DFT results

* a-InGaZnO4 obtained at a quenching rate of 3 K ps⁻¹, Ga atom (bonded to 4 O; 3.76 Å from the defect) at an O vacancy (charge 0; the missing O was bonded to 1 In, 1 Ga and 2 Zn; nearest metals Ga at 1.7 Å, Zn at 1.7 Å, In at 2.6 Å, Zn at 2.8 Å and Ga at 3.7 Å): r²SCAN (remark: such values missed their lab check; a learned potential made the glass) ⁷¹Ga quadrupolar coupling constant C_Q 28.0 MHz, electric-field-gradient (EFG) asymmetry η 0.70